{"compound": "Si dangling bond (three O back bonds) near the interface of SiO₂ with the polar faces of 4H-SiC", "system": "4.6 Å into the amorphous SiO2 from interface 1, the Si face, (0001), of 4H-SiC against SiO2, total charge 0, reaction: Si• + HF → Si-F + H", "method": "HISS", "remark": "one path at one site in one model; the released atom ends up bonded, not free; an end point may not be fully relaxed; more than one step, with one saddle converged; not checked against measurements", "energy of the transition state with respect to the neutral dangling bond plus free HF [eV]": 0.91}
{"compound": "a Ga dangling bond (backed by three N) near the interface of SiO2 on the polar faces of Al0.25Ga0.75N", "system": "0.6 Å into the Al0.25Ga0.75N from interface 1, the metal face, (0001), of Al0.25Ga0.75N against SiO2, total charge 0, reaction: Ga• + HF → Ga-F + H", "method": "r2SCAN", "remark": "one path at one site in one model; the released atom ends up bonded, not free; an end point may not be fully relaxed; a doubtful saddle; no saddle lies above both ends; more than one step, with one saddle converged; not checked against measurements", "energy of the transition state with respect to the neutral dangling bond plus free HF [eV]": -0.63}
{"compound": "a Ge dangling bond (backed by three Ge) near the interface of GeO2 on Ge(001)", "system": "0.9 Å into the Ge from interface 1, total charge 0, reaction: Ge• + HF → Ge-F + H", "method": "r²SCAN+rVV10", "remark": "one path at one site in one model; a route with other bond changes is lower; may include a change elsewhere in the stack; not checked against measurements", "energy of the transition state with respect to the neutral dangling bond plus free HF [eV]": 1.36}
{"compound": "a Si dangling bond (backed by three N) near the interface of Si3N4 on the polar faces of Al0.25Ga0.75N", "system": "1.0 Å into the amorphous Si3N4 from interface 2, the N face, (000-1), of Al0.25Ga0.75N against Si3N4, total charge 0, reaction: Si• + HF → Si-F + H", "method": "RPBE", "remark": "one path at one site in one model; the released atom ends up bonded, not free; a doubtful saddle; no saddle lies above both ends; not checked against measurements", "energy of the transition state with respect to the neutral dangling bond plus free HF [eV]": 0.03}
{"compound": "Si dangling bond back-bonded to three Si atoms near the Al₂O₃/Si(001) interface", "system": "0.5 Å into the Si from interface 2, the lower (001) face of Si against Al2O3, total charge 0, reaction: Si• + HF → Si-F + H", "method": "LC-ωPBE", "remark": "one path at one site in one model; the released atom ends up bonded, not free; an end point may not be fully relaxed; more than one step, with one saddle converged; not checked against measurements", "energy of the transition state with respect to the neutral dangling bond plus free HF [eV]": 0.56}
{"compound": "a Si dangling bond (backed by three C) near the interface of Al2O3 on 4H-SiC(0001)", "system": "0.8 Å into the 4H-SiC from interface 1, the Si face, (0001), of 4H-SiC against Al2O3, total charge 0, reaction: Si• + HF → Si-F + H", "method": "r2SCAN", "remark": "one path at one site in one model; a route with other bond changes is lower; not checked against measurements", "energy of the transition state with respect to the neutral dangling bond plus free HF [eV]": 0.43}
{"compound": "Si(001)/Si₂N₂O system", "system": "Si dangling bond (backed by three Si, a centre of the Pb family) near the interface, 0.8 Å into the Si from interface 1, total charge 0, reaction: Si• + HF → Si-F + H", "method": "LC-ωPBE", "remark": "one path at one site in one model; the released atom ends up bonded, not free; an end point may not be fully relaxed; not checked against measurements", "energy of the transition state with respect to the neutral dangling bond plus free HF [eV]": 1.35, "final-state energy relative to the isolated neutral dangling bond and gas-phase HF [eV]": -0.78, "ΔE(∞), reactants and products each at infinite separation [eV]": 0.43}
{"compound": "Si dangling bond (back-bonded to two Ge and one Si) near the HfO₂/SiO₂/Si₀.₇₅Ge₀.₂₅(001) interface with Si₀.₇₅Ge₀.₂₅ strained to Si", "system": "0.6 Å into the Si0.75Ge0.25 from interface 4, the lower (001) face of Si0.75Ge0.25 against SiO2, total charge 0, reaction: Si• + HF → Si-F + H", "method": "HSE06", "remark": "one path at one site in one model; a route with other bond changes is lower; the released atom ends up bonded, not free; not checked against measurements", "energy of the transition state with respect to the neutral dangling bond plus free HF [eV]": 1.69}